K<sub>3</sub>Pu<sub>3</sub>SbSe<sub>8</sub> (space group R-3m) was studied in r2SCAN+rVV10, where its shortest Sb–Se distance equals 2.87 Å, its shortest Pu–Se distance equals 2.88 Å and its shortest K–Se distance equals 3.28 Å.
Within r²SCAN, CrMnZn (space group Imm2) is found to have a shortest Cr–Mn distance of 2.63 Å and a shortest Mn–Zn distance of 2.68 Å.
Within r²SCAN, the Hf-Nb-Co compound HfNb<sub>3</sub>Co<sub>8</sub> (space group R3m) is found to have a distance between nearest cobalt atoms of 2.40 Å, a shortest Nb–Co distance of 2.75 Å and a shortest Hf–Co distance of 2.80 Å.
RbNaCu2F8 (space group I-4) was studied in r²SCAN, where its shortest Cu–F distance equals 1.75 Å, its shortest Na–F distance equals 2.40 Å and its shortest Rb–F distance equals 2.93 Å.
Within r²SCAN, K4Pd(PO4)2 (space group C2/m) is found to have a shortest P–O distance of 1.52 Å, a shortest Pd–O distance of 2.05 Å and a shortest K–O distance of 2.67 Å.
the Hf-Ru-Ag compound Hf<sub>5</sub>Ru<sub>4</sub>Ag (space group P4/mmm) was studied in r²SCAN, where its shortest Hf–Ru distance equals 2.79 Å and its shortest Hf–Ag distance equals 2.97 Å.
the Sr-Rh-Pd compound Sr<sub>6</sub>RhPd<sub>2</sub> (space group P2<sub>1</sub>/c) was studied in r²SCAN, where its shortest Sr–Rh distance equals 2.85 Å and its shortest Sr–Pd distance equals 3.08 Å.
Ra<sub>2</sub>BiI (radium bismuth iodide) (space group R-3m) was studied in r2SCAN+rVV10, where its shortest Ra–Bi distance equals 3.57 Å and its shortest Ra–I distance equals 3.83 Å.